First-principles data

Q: What does OFR2 give for a Sn_Ti center (site 1 of 2) in HfTi2Cr2N5 (R3m) (1 in 8)?
A: The density of states within about 0.4 eV of the Fermi level is 0.323 states/eV per atom, the spin polarisation near the Fermi level is -5.51 %, the net spin moment of the cell is 19 μB and the largest spin moment on one atom is 2.508 μB.

Q: What does DFT-HSE06 give for a Pb_Al center (site 1 of 3) in WAl5 (P6322) (1 in 40)?
A: The density of states within about 0.4 eV of the Fermi level is 0.164 states/eV per atom.

Q: What does HISS give for a Sb_Ga center in Cr2GaC MAX phase (1 in 8)?
A: The density of states within about 0.4 eV of the Fermi level is 0.271 states/eV per atom, the spin polarisation near the Fermi level is -4.00 %, the net spin moment of the cell is 39.99 μB and the largest spin moment on one atom is 2.616 μB.

Q: What does mBEEF give for ScCu2Si2 (I4/mmm)?
A: The density of states within about 0.4 eV of the Fermi level is 0.230 states/eV per atom.

Task: estimate the OFR2 result for BaLaAl2Ge2 (P-3m1).
Answer: density of states within about 0.4 eV of the Fermi level 0.453 states/eV per atom

Task: estimate the DFT-r2SCAN result for a V_Sc⁰ center in ScPt3Al2 (P63/mmc) (48-atom cell).
Answer: density of states within about 0.4 eV of the Fermi level 0.293 states/eV per atom

Task: estimate the SCAN+rVV10 result for a S_N center (site 3 of 7) in V2W6CN7 (P3m1) (14.3% S).
Answer: density of states within about 0.4 eV of the Fermi level 0.418 states/eV per atom

Q: What does HISS give for a V_Sn⁰ center in La4Sn3 (I-43d) (28-atom cell)?
A: The density of states within about 0.4 eV of the Fermi level is 0.652 states/eV per atom.

Task: estimate the DFT-HSE06 result for Pb substituting for Ti in HfTi4N4 (I4/m) (1 in 16).
Answer: density of states within about 0.4 eV of the Fermi level 0.337 states/eV per atom

Task: estimate the WC result for Tl2TcCl6 (Fm-3m).
Answer: density of states within about 0.4 eV of the Fermi level 0.824 states/eV per atom

Task: estimate the DFT-PBEsol result for La3Au2Ag3 (P31m).
Answer: density of states within about 0.4 eV of the Fermi level 0.740 states/eV per atom

Q: What does DFT-r2SCAN give for V3Te2 (I4/mmm)?
A: The density of states within about 0.4 eV of the Fermi level is 0.668 states/eV per atom.

Q: What does DFT-HSE06 give for a neutral Ge vacancy (site 3 of 3) in Mo2Ge3 (C2/m) (30-atom cell)?
A: The density of states within about 0.4 eV of the Fermi level is 0.365 states/eV per atom.

Task: estimate the MS0 result for a Ru_Pt center in PtIn2 (Fm-3m) (1 in 8).
Answer: density of states within about 0.4 eV of the Fermi level 0.412 states/eV per atom

Task: estimate the BEEF-vdW result for a neutral Rh vacancy (site 4 of 4) in Ta2MoRh9 (P4/mmm) (48-atom cell).
Answer: density of states within about 0.4 eV of the Fermi level 0.681 states/eV per atom

Task: estimate the DFT-PBEsol result for a Co_Ru⁰ center (next to 6 Co, 2 Ru, 2 Ti and 2 W) in TiWRu3Co3 (P-4m2) (32-atom cell).
Answer: density of states within about 0.4 eV of the Fermi level 1.117 states/eV per atom